Calculated properties

Q: What does optPBE-vdW give for Ru2IrCo4 (R3m)?
A: The magnetic moment per atom is 0.80 μB/atom.

Q: What does r2SCAN give for Mn2Ga3 (P4/m)?
A: The magnetic moment per atom is 1.25 μB/atom.

Q: What does HSE06 give for a (100)-oriented surface of KGdTe4 (P4/nbm) (6.7 Å film)?
A: The magnetic moment per atom is 1.17 μB/atom.

Q: What does TM give for the (101) surface of K2RuCl4Br2 (I4/mmm) (11.4 Å film)?
A: The magnetic moment per atom is 0.22 μB/atom.

Q: What does rVV10 give for UNI (P4/nmm)?
A: The magnetic moment per atom is 0.67 μB/atom.

Task: estimate the r2SCAN result for MnAgIn2Se2S2 (Fmm2).
Answer: magnetic moment per atom 0.56 μB/atom

Q: What does r2SCAN give for a (100)-oriented surface of FePtCu2 (I-4m2) (5.5 Å film)?
A: The magnetic moment per atom is 0.91 μB/atom.

Task: estimate the r2SCAN result for a (010)-oriented surface of MnGa2O4 (manganese gallate) (C2/m) (7.5 Å film) (remark: not the ground state).
Answer: magnetic moment per atom 0.71 μB/atom